the lead tin chloride PbSnCl6 [R3] was studied in PBE+D3(BJ), where its single-crystal elastic constant C13 equals 6.12 GPa, its single-crystal elastic constant C33 equals 17.04 GPa, its single-crystal elastic constant C44 equals 5.82 GPa and its Poisson's ratio (Hill) equals 0.319.
Within PBE, Ga5AlPAs5 [P3m1] is found to have a single-crystal elastic constant C13 of 25.57 GPa, a single-crystal elastic constant C33 of 145.6 GPa and a single-crystal elastic constant C44 of 33.91 GPa.
Within PBEsol, Al2AsSb [P-4m2] is found to have a single-crystal elastic constant C13 of 46.31 GPa, a single-crystal elastic constant C33 of 92.44 GPa and a single-crystal elastic constant C44 of 42.71 GPa.
Within PBE, Ga2AlP2As [P3m1] is found to have a single-crystal elastic constant C13 of 33.71 GPa, a single-crystal elastic constant C33 of 152.4 GPa and a single-crystal elastic constant C44 of 41.07 GPa.
Within PBE, the molybdenum phosphide MoP [P-6m2] is found to have a single-crystal elastic constant C13 of 149.0 GPa, a single-crystal elastic constant C33 of 490.9 GPa and a single-crystal elastic constant C44 of 169.4 GPa.
Within PBEsol, ordered Mg0.5Hg0.5S [P-4m2] is found to have a single-crystal elastic constant C13 of 51.92 GPa, a single-crystal elastic constant C33 of 65.22 GPa, a single-crystal elastic constant C44 of 24.56 GPa, a Poisson's ratio (Hill) of 0.370, a longitudinal wave velocity of the polycrystalline aggregate of 4.016 km/s and a shear sound speed (polycrystalline) of 1.824 km/s.
Within PBE, the hafnium niobium carbide HfNbC2 [P4/mmm] is found to have a single-crystal elastic constant C13 of 116.8 GPa, a single-crystal elastic constant C33 of 571.8 GPa and a single-crystal elastic constant C44 of 175.8 GPa.
Within PBEsol, ordered MgSn0.5Si0.5N2 [I-4] is found to have a single-crystal elastic constant C13 of 131.2 GPa, a single-crystal elastic constant C33 of 185.5 GPa and a single-crystal elastic constant C44 of 124.3 GPa.